Computed values

## Br2H3IS3Th3 (space group Cm, no. 8)
SevenNet-0+D3(BJ) (machine-learned potential) results
remark: doubtful: it relaxed to a cell whose proportions differ from the given one's by over 8%; without LO-TO splitting
highest optical phonon frequency at Γ: 1182 cm^-1

## Mo2Si (space group I4/mcm, no. 140), cell parameters taken from Ta2Si
HSE06 hybrid DFT results
N(E) within ~0.2 eV of E_F: 0.646 states/eV per atom

## PtIr2 (space group P-3m1)
PET-OMAD-S (machine-learned potential) results
mean atomic volume: 14 Å^3/atom

## Hf3Mg2 (space group R-3m)
DFT (PBEsol) results
mean atomic volume: 21 Å^3/atom

## Nb2Pd3Pt (space group Pmm2, no. 25)
PET-OMAD-S (machine-learned potential) results
remark: without LO-TO splitting
highest optical phonon frequency at Γ: 211 cm^-1

## AgTeTl (space group P4/nmm, no. 129)
DFT (PBEsol) results
remark: doubtful
orientationally averaged effective hole mass (harmonic average): 0.392 m_0

## C2Ti3Zn (space group P63/mmc, no. 194)
LAK results
mean atomic volume: 13 Å^3/atom

## F2INa3 (space group P-3m1, no. 164)
HSE06 hybrid DFT results
theoretical direct band gap: 2.178 eV
orientationally averaged effective hole mass (harmonic average): 0.518 m_0

## AgCsF6Hf (space group P312, no. 149)
HSE06 hybrid DFT results
c33: 17.80 GPa
c44: 7.64 GPa
VRH Poisson's ratio: 0.344
aggregate compressional wave velocity V_P: 2.478 km s⁻¹
transverse acoustic velocity v_T in polycrystalline form: 1.207 km s⁻¹
Debye temperature (elastic): 142.5 K

## AlCuIrNb (space group F-43m, no. 216)
HSE06 hybrid DFT results
lowest zone-centre optic mode frequency (negative when imaginary): 107.3 cm^-1

## CdMgZn2 (space group I4/mmm, no. 139), cell parameters taken from MgAuZn2
HSE12 results
N(E) within ~0.2 eV of E_F: 0.250 states/eV per atom
average v_F: 12.30 10⁵ m/s

## F6NiSn (space group R-3, no. 148)
HSE06 hybrid DFT results
theoretical VBM–CBM gap: 5.4 eV

## RuRhPtAl3 (space group Amm2)
HSE06 hybrid DFT results
theoretical VBM–CBM gap: 0.0 eV

## Ga2Na2O2SSe (space group Pm, no. 6), (001) biaxial strain, ε = +2%
DFT (PBEsol) results
remark: without LO-TO splitting
highest optical phonon frequency at Γ: 672 cm^-1

## GeNi2SiTi2 (space group R3m, no. 160)
SevenNet-l3i5 (machine-learned potential) results
Hill-averaged shear modulus G_H: 53.79 GPa
Hill-averaged Young's modulus: 146.4 GPa
c11: 250.5 GPa
c12: 142.0 GPa
c13: 138.8 GPa
c33: 242.9 GPa

## Ag2Au2Ca (space group I4/mmm, no. 139)
PET-OMat-S (machine-learned potential) results
formation enthalpy: -0.4 eV per atom